Relaxed structures from a DFT study of interstitial O near the interface of amorphous Al2O3 on amorphous In3GaZn2O8

They can include metastable forms and reference structures, such as a clean host or a free molecule. Learned potentials proposed many of the starting structures, and made any amorphous part.

A periodic cell (Al104Ga20In60O317Zn40, charge -2), relaxed in HSE06:
541
Lattice="11 11 0 -11 11 0 0 0 26.1985" pbc="T T T"
O -3.475 9.487 0.243
O 0.309 10.089 0.176
O 0.24 21.039 0.201
O 5.347 7.133 0.264
O 7.52 9.393 0.256
In -2.723 3.491 0.404
In -2.762 14.555 0.425
O -0.923 15.547 0.51
O -5.465 7.182 0.593
In 2.602 3.758 0.699
Zn -7.409 11.34 0.739
Zn -4.102 11.275 0.738
Zn 3.606 11.348 0.715
In 2.676 14.701 0.667
Zn 6.889 11.179 0.772
Ga -5.285 16.249 0.754
O -1.748 5.147 1.035
O -5.127 14.186 1.031
O -3.47 16.365 1.017
Ga -5.214 5.304 1.057
In 3.419 7.486 1.066
O 1.287 7.737 1.086
In -1.629 9.109 1.072
In 3.454 18.422 1.059
O 1.306 18.789 1.126
In -1.636 20.047 1.098
O 6.064 14.19 1.159
In 0.068 17.124 1.308
O 3.905 5.238 1.399
In 0.094 6.036 1.387
O 3.939 16.2 1.446
Zn -0.047 13.501 1.54
Zn 0.082 2.378 1.615
O -1.788 2.212 1.715
O -7.724 9.67 1.726
O 3.268 9.712 1.671
O -1.899 13.188 1.718
Zn -9.66 9.737 1.929
Zn 1.343 9.794 1.925
O -7.712 12.996 1.925
O 3.407 13 1.852
O 1.063 3.935 2.272
O -1.563 18.343 2.343
O -1.514 7.485 2.38
O -5.125 11.146 2.414
O 5.899 11.099 2.438
O 0.87 11.757 2.534
O 1.316 14.52 2.485
O 8.846 10.423 2.611
O -2.126 10.466 2.609
O -10.137 11.74 2.589
Zn -2.495 5.718 2.739
In -5.628 13.151 2.726
O -4.429 5.693 2.756
In 5.368 13.104 2.779
Zn -2.88 16.77 2.797
O -7.107 7.262 3.118
O 3.819 7.437 3.083
O -4.782 16.954 3.212
Zn 4.385 5.261 3.427
Ga 2.269 12.728 3.369
Zn 4.131 16.17 3.428
Zn -2.09 2.695 3.538
In 4.215 9.529 3.547
Ga 10.319 11.033 3.516
Ga -0.646 11.106 3.474
Ga -8.642 12.505 3.478
Zn -2.128 13.714 3.538
O 0.584 17.422 3.506
O 0.594 6.5 3.59
In -6.742 9.422 3.554
O 0.261 9.434 3.635
O 0.223 20.367 3.605
O -3.842 12.971 3.946
O 7.181 12.968 3.947
O -1.639 15.549 3.933
O -1.522 4.476 4.023
Ga -0.765 7.75 4.087
In -3.74 10.708 4.127
Ga -0.797 18.644 4.074
O -4.863 8.93 4.175
In 7.259 10.726 4.187
O 3.523 11.459 4.227
O -6.27 14.445 4.199
O 4.753 14.511 4.187
In 0.709 4.455 4.289
Zn 2.347 7.109 4.282
O -7.524 11.284 4.315
In 0.64 15.39 4.282
Zn 2.303 18.075 4.259
O 6.015 9.086 4.432
O -0.962 1.436 4.616
In -4.542 6.91 4.57
O -0.953 12.486 4.605
O 2.767 5.28 4.795
O 2.656 16.263 4.838
O 1.779 2.564 4.875
In 6.4 7.089 4.875
O -2.433 7.139 4.976
O 1.786 13.562 4.969
O -2.45 18.179 5.031
O -8.063 8.653 5.218
O 2.94 8.714 5.269
Zn 1.182 9.497 5.383
Zn 1.184 20.449 5.355
O -2.192 10.169 5.604
O 8.836 10.165 5.624
In -4.681 13.884 5.618
In 6.338 13.899 5.617
O -4.109 5.004 5.68
O -4.148 15.992 5.843
O -0.122 19.027 5.843
O -0.156 8.098 5.891
In -2 4.98 6.043
Zn -6.667 11.492 6.033
O -4.662 11.471 5.976
Zn 4.346 11.542 5.986
O 6.4 11.579 6.034
In -2.061 15.986 6.032
In 3.158 3.839 6.145
In 3.127 14.856 6.194
O 0.058 15.838 6.227
O 0.152 4.87 6.264
O -5.808 6.938 6.251
Zn 1.176 1.572 6.515
O 5.172 6.98 6.521
In -1.82 12.034 6.478
In 9.152 12.048 6.495
Zn 1.2 12.565 6.557
O -6.464 13.37 6.633
O 4.546 13.412 6.628
O -2.865 13.905 6.748
O -2.85 2.967 6.757
In -2.116 8.397 6.805
O -9.838 10.626 6.842
O 1.178 10.637 6.893
In -2.056 19.416 6.867
Zn 0.4 6.583 7.055
In -7.111 8.228 7.1
Zn 0.379 17.535 7.054
In 3.841 8.34 7.165
Zn -5.126 5.471 7.301
Zn -5.16 16.419 7.434
O -0.381 2.004 7.499
O -0.373 12.962 7.538
O -1.631 6.415 7.63
O -6.681 10.257 7.593
O 4.326 10.364 7.608
O 2.135 2.829 7.721
O -1.631 17.405 7.652
O 2.136 13.843 7.775
O 1.77 7.774 7.904
O 1.789 18.728 7.858
O -3.811 8.726 7.957
O 7.216 8.774 7.992
In -4.555 10.745 7.979
In 6.446 10.782 8.011
O 4.182 15.731 8.078
O 4.167 4.67 8.17
Ga 0.955 20.446 8.203
Ga 0.923 9.476 8.254
O -2.639 11.537 8.393
O 8.372 11.575 8.424
In -7.002 13.527 8.707
In 4.018 13.555 8.704
O -0.822 9.163 8.834
In -3.214 13.743 8.848
In 7.79 13.79 8.848
O -0.797 20.111 8.756
O -4.159 4.833 8.915
O -5.049 12.687 8.935
O 5.967 12.738 8.953
O -4.16 15.759 9.019
In 0.391 2.994 9.097
In 0.379 13.985 9.123
Zn -2.345 5.596 9.238
O -6.622 7.993 9.202
O 4.333 8.111 9.282
Zn -2.355 16.569 9.252
O -1.543 3.84 9.709
O -1.547 14.814 9.706
Zn 2.291 7.53 9.842
In -4.443 8.125 9.842
O -9.166 9.623 9.823
In -7.03 10.073 9.834
Zn 2.256 18.496 9.811
In 6.538 8.164 9.864
O 1.83 9.677 9.856
In 3.968 10.156 9.886
O -7.727 12.024 9.954
O 3.274 12.108 10.022
In 4.802 16.233 10.032
In 4.823 5.16 10.124
O -4.926 10.143 10.168
O 6.085 10.197 10.19
In -1.72 11.065 10.17
In 9.258 11.109 10.215
O -0.11 1.303 10.346
Ga -0.866 19.047 10.319
O 1.803 3.757 10.401
O -2.497 7.191 10.409
Ga -0.854 8.059 10.368
O -0.133 12.312 10.387
O 1.805 14.758 10.403
O -2.513 18.193 10.395
O 0.506 17.908 10.631
O 0.532 6.932 10.656
Zn -9.462 11.424 10.657
Zn 1.519 11.44 10.703
O 4.612 14.292 10.719
O -6.401 14.213 10.758
Zn -5.041 12.617 10.93
O -3.029 12.651 10.886
Zn 5.963 12.709 10.95
O 7.973 12.701 10.909
O 3.205 6.313 11.075
O -5.008 6.52 11.13
O 5.987 6.536 11.139
O 3.189 17.321 11.054
O -1.171 9.516 11.545
O -1.171 20.513 11.502
Ga -8.041 13.806 11.591
Ga 2.981 13.793 11.567
In 1.406 16.32 11.844
In -1.777 2.995 11.877
In 1.409 5.338 11.853
In -1.779 13.949 11.861
O -7.287 9.524 12.011
O 3.706 9.569 12.042
Zn -3.154 17.398 12.136
Zn -3.161 6.424 12.155
In -6.537 7.476 12.294
In 4.461 7.518 12.29
O -8.904 12.333 12.311
O 2.101 12.335 12.338
O -0.15 4.003 12.44
O -0.167 14.993 12.42
O -3.052 4.558 12.617
O -3.068 15.53 12.591
O -4.797 8.527 12.749
O 6.205 8.578 12.718
O -5.652 12.198 12.7
O 5.335 12.255 12.702
Zn -5.492 10.315 12.809
Zn 5.509 10.367 12.798
O 2.895 15.121 12.847
O 2.884 4.133 12.863
O -0.971 1.43 13.321
Ga -1.091 8.974 13.325
O -0.975 12.414 13.328
Ga -1.099 19.966 13.29
O -2.319 7.59 13.517
O -2.334 18.592 13.491
Ga 0.848 1.459 13.618
Ga 0.842 12.446 13.627
In -8.547 9.446 13.659
In 2.458 9.467 13.696
O 0.607 19.396 13.733
O 0.616 8.405 13.761
O 0.866 5.698 13.997
O 3.408 7.544 14.022
O 0.861 16.686 13.98
O 3.385 18.518 14.009
Al -0.049 15.221 14.142
Al -0.04 4.234 14.165
Ga -5.107 13.03 14.215
Ga 5.895 13.054 14.232
O -5.337 14.873 14.243
Al -3.484 4.221 14.293
O 5.675 14.897 14.256
Al -3.49 15.204 14.272
Zn 3.832 4.476 14.405
Zn 3.83 15.457 14.395
O -3.303 13.408 14.462
O 7.704 13.426 14.473
In -3.887 8.505 14.613
In 7.105 8.53 14.588
O -9.644 10.965 14.57
O 1.344 10.97 14.611
O -4.656 10.45 14.696
O 6.361 10.491 14.674
O 0.95 13.904 14.736
O 0.948 2.904 14.753
O -1.585 9.937 14.846
O 9.414 9.944 14.807
Al 0.733 18.092 14.936
O -1.555 4.504 15.038
Al 0.739 7.101 14.96
O -1.569 15.497 14.997
In -1.864 12.086 15.222
In 9.143 12.096 15.218
O -3.736 16.688 15.345
O -3.731 5.694 15.37
O -7.958 9.367 15.725
O 3.051 9.385 15.754
O -0.816 18.26 15.835
O 4.045 5.775 15.932
O -0.805 7.259 15.868
Al -7.386 7.614 15.857
Al 3.627 7.636 15.876
O 5.614 7.675 15.942
O -5.757 12.568 15.94
O 4.028 16.759 15.92
Al -2.04 16.963 15.919
Al -2.039 5.973 15.958
O -5.398 7.663 15.95
O 5.242 12.582 15.951
O 1.915 6.883 16.216
O 1.895 17.863 16.209
O 3.009 3.547 16.314
Al -1.241 8.964 16.325
Al -9.184 10.529 16.276
Al 1.812 10.53 16.322
Al -4.858 11.059 16.312
Al 6.154 11.079 16.299
O 3.004 14.523 16.302
Al -1.251 19.966 16.285
Al -5.252 5.837 16.401
Al 5.766 5.856 16.398
Al 1.225 2.669 16.52
Al 1.221 13.65 16.497
O -2.934 8.462 16.629
O 8.06 8.487 16.598
O -0.615 2.093 16.686
O -0.611 13.075 16.666
Al 2.35 16.184 16.719
Al 2.384 5.223 16.752
O -3.173 11.394 16.793
O 7.835 11.421 16.788
O -8.965 12.155 16.884
O 2.029 12.159 16.922
O 0.267 20.724 16.926
O 0.274 9.71 16.975
Al -6.46 13.872 16.966
Al 4.518 13.854 17.001
O 0.638 15.318 17.022
O 0.66 4.342 17.066
O -5.261 15.18 17.222
O 5.715 15.173 17.243
Al -1.238 3.595 17.407
O -5.528 9.833 17.39
O 5.487 9.85 17.353
Al -1.208 14.592 17.382
O -2.122 5.173 17.534
Al -4.486 8.261 17.487
Al 6.517 8.29 17.475
O -2.106 16.167 17.494
O -2.949 13.885 17.78
O 8.032 13.902 17.828
O -7.183 7.74 17.861
O 3.855 7.767 17.894
O -4.397 6.399 17.963
O -4.37 17.406 17.957
Al -3.749 4.469 18.12
Al -3.713 15.458 18.078
O -8.439 10.261 18.193
O 2.555 10.267 18.215
Al -6.948 9.397 18.327
Al 4.079 9.444 18.331
Al -3.096 12.245 18.338
Al 7.883 12.248 18.35
O 2.545 5.352 18.506
O -6.816 13.039 18.452
O 4.163 13.024 18.493
O 2.518 16.306 18.472
Al 0.845 9.629 18.724
Al -8.484 12.145 18.711
Al 0.807 20.629 18.667
O 1.413 2.597 18.817
Al 2.499 12.147 18.773
O 1.417 13.614 18.855
Al 2.678 17.967 18.966
Al 1.086 4.406 19.093
Al 2.778 6.997 19.067
O -4.554 11.62 19.134
O 6.434 11.643 19.144
Al 1.087 15.388 19.138
O -0.82 3.514 19.19
O 1.352 8.006 19.228
O -4.216 8.542 19.232
O 6.806 8.569 19.215
O -0.818 14.519 19.174
O 1.305 19.016 19.164
O -0.837 9.117 19.312
O 9.307 11.9 19.348
O -0.872 20.101 19.264
O 0.004 5.778 19.442
O -1.691 11.916 19.361
O 0.011 16.778 19.428
Al -0.14 1.87 19.527
O -10.239 11.224 19.545
O 0.764 11.264 19.561
Al -0.136 12.895 19.564
Al -3.814 6.82 19.692
Al -3.813 17.868 19.67
O -3.464 15.68 19.832
O -3.513 4.772 19.872
Al -0.354 7.456 19.922
Al -0.364 18.452 19.912
Al -1.591 5.066 19.965
O -2.104 6.838 20.033
Al -5.954 12.54 19.954
Al 5.026 12.53 20.007
Al -1.578 16.051 19.961
O -2.109 17.814 20.034
O -6.521 9.362 20.113
O 4.508 9.542 20.052
Al 9.436 10.366 20.236
Al -4.668 9.996 20.266
Al 6.298 9.998 20.283
Al -1.55 10.391 20.263
O -7.683 11.88 20.374
O 3.295 11.897 20.47
O 3.392 17.785 20.562
O 3.488 6.775 20.678
O 5.971 6.326 20.846
O 1.772 4.349 20.922
O -5.111 6.407 20.852
O -5.117 13.819 20.947
O 5.878 13.884 20.948
O -3.073 10.222 21.028
O 7.928 10.217 21.026
O 1.752 15.372 20.984
Al -4.764 15.576 21.221
O 0.373 1.913 21.268
Al -6.213 7.784 21.279
O -5.484 11.355 21.345
O 0.39 12.977 21.304
Al 6.097 15.669 21.327
O 5.597 11.417 21.402
O -8.979 9.837 21.532
O 1.931 9.839 21.477
Al 3.691 10.374 21.48
Al -7.257 10.487 21.465
Al -10.101 11.203 21.457
Al 0.902 11.265 21.48
O -1.18 4.657 21.64
O 0.092 7.442 21.637
O -1.133 15.636 21.625
O 0.127 18.436 21.62
Al 2.897 5.483 21.709
Al 4.912 7.517 21.706
O 10.357 10.409 21.717
O -0.66 10.5 21.748
Al 2.91 16.523 21.69
O -4.866 8.793 21.919
O 6.151 8.802 21.921
Al 1.293 3.111 22.082
Al 1.253 14.176 22.206
O 4.337 15.595 22.225
O 4.282 4.543 22.289
Al -4.517 12.634 22.303
Al 6.506 12.742 22.252
Al 1.619 8.216 22.37
Al 1.66 19.176 22.386
Al 0.077 5.789 22.538
O 3.548 8.524 22.537
O -7.411 8.306 22.56
Al -3.502 9.599 22.624
Al 7.523 9.611 22.622
Al 0.096 16.773 22.558
O -2.884 13.297 22.657
O 8.152 13.341 22.678
O -3.804 15.862 22.729
O -3.858 4.881 22.835
O 1.855 6.377 22.823
O 1.864 17.357 22.837
O -8.34 13.351 22.939
Al -2.203 4.149 23
Al -2.167 15.139 22.981
O 2.696 13.497 23.051
O 0.625 4.086 23.349
O -7.099 10.902 23.27
O 3.937 10.986 23.261
Al -0.625 10.06 23.432
O -10.064 11.399 23.417
O 0.985 11.466 23.404
Al -0.602 21.007 23.414
O 5.033 6.785 23.455
O -2.081 8.941 23.451
O -4.061 11.069 23.501
Al -6.954 14.303 23.5
Al 4.134 14.402 23.521
O 0.571 15.141 23.478
O -2.082 19.91 23.469
O 7.06 11.119 23.551
O -5.542 13.255 23.636
O -1.251 5.923 23.745
O 5.566 13.347 23.666
O -1.271 16.914 23.723
O 0.666 8.86 23.839
Al -8.429 11.833 23.878
Al 2.608 11.914 23.853
O 0.68 19.81 23.855
Al -4.63 16.78 24.007
O -6.041 6.463 24.064
Al -4.499 5.785 24.242
Al -6.908 7.928 24.193
Al 4.073 8.111 24.168
Al 8.484 12.484 24.219
Al -5.651 10.831 24.302
Al 5.397 10.93 24.269
Al -2.413 12.657 24.264
Al -1.817 7.421 24.39
Al -1.862 18.375 24.393
O 9.771 11.314 24.547
O -1.699 14.354 24.549
O -1.668 3.385 24.602
O -1.2 11.382 24.561
O 5.373 9.21 24.748
O -3.582 18.073 24.722
O -3.506 7.15 24.822
O -5.671 9.119 24.787
Al 0.069 3.809 24.979
Al 0.025 15.015 25.216
O -5.006 15.526 25.151
O 2.755 8.088 25.289
O -7.221 14.168 25.259
O 4.074 14.388 25.297
O 2.768 19.062 25.33
Al 0.455 0.566 25.352
Al 0.506 11.65 25.35
O -8.735 11.492 25.539
O 2.324 11.613 25.517
Al -5.397 13.607 25.504
O -4.405 4.635 25.585
Al 0.947 8.455 25.595
O 7.456 12.792 25.634
O -3.588 12.854 25.599
Al 5.711 13.601 25.601
Al 0.97 19.425 25.603
Al 6.483 8.213 25.725
O 0.412 2.278 25.847
O -0.807 7.804 25.769
Al -4.511 8.247 25.803
O -5.841 11.74 25.811
O 5.203 11.779 25.818
O 0.475 13.355 25.846
O -0.81 18.71 25.789
O 1 4.909 25.994
O 1.372 16.036 26.018
